Computed values

When the (010) surface of WRhPt [Imm2] (9.7 Å film) is calculated with HSE12s (remark: doubtful: it includes the strain energy of another functional's geometry), the γ_surf is 3.50 J/m².
When the PdScY(0 0 1) surface [Pnma] (12.5-Å-thick slab) is calculated with MS1 (remark: doubtful: it includes the strain energy of another functional's geometry), the γ_surf is 1.22 J/m².
When the AsIn4P3(11-20) surface [R3m] (10.5-Å-thick slab) is calculated with DFT-PBEsol, the γ_surf is 0.64 J/m².
We ran HISS on the CuOSSc(1 0 1) surface [P4/nmm] (16.5-Å-thick slab) (remark: doubtful: it includes the strain energy of another functional's geometry) and found that its γ_surf is 0.05 J/m².
When the (010) surface of Pb2SSe [Fmmm] (15.0 Å film) is calculated with DFT-r2SCAN, the γ_surf is 0.24 J/m².
When the AgLaOSe(1 0 0) surface [P4/nmm] (10.2-Å-thick slab) is calculated with DFT (LDA) (remark: doubtful: it includes the strain energy of another functional's geometry), the γ_surf is 0.98 J/m².
We ran DFT-PBEsol on the AlCa6Mg5(0 0 1) surface [Immm] (8.2-Å-thick slab) and found that its γ_surf is 0.67 J/m².
When the Ag2MgSrZn2(11-20) surface [P-3m1] (6.8-Å-thick slab) is calculated with DFT-r2SCAN, the γ_surf is 0.88 J/m².